reduced-density amorphous InGaZnO4 (ρ = 4.75 g cm⁻³), O atom (bonded to 2 Ga and 1 Zn; 2.94 Å from the defect) at an O vacancy holding two H (charge 0; as two H on metals; the missing O was bonded to 1 In, 1 Ga and 1 Zn; nearest metals Ga at 2.0 Å, Zn at 2.2 Å, In at 2.2 Å, Ga at 3.0 Å and Zn at 3.7 Å); LAK on r²SCAN geometries (remark: such values missed their lab check; a learned potential made the glass); quadrupole coupling C_Q of ¹⁷O 4.68 MHz